Simulation summary

O interstitial near the amorphous HfO2/amorphous In2O3 interface, 1.1 Å into the amorphous In2O3 from interface 2, bonded to 2 In + 1 O at charge +2, bonded to 1 Hf + 3 In at charge -2 by DFT (r2SCAN) (remark: one site in one model; the glass itself may hold the carrier; includes a wider rearrangement of the stack; the defect moves or rebonds away from this site; not converged with the cell's size; its depth differs with its charge; the same calculation in HSE06 missed its lab check) → defect level (+2/0) above EV of a-In2O3 0.81 eV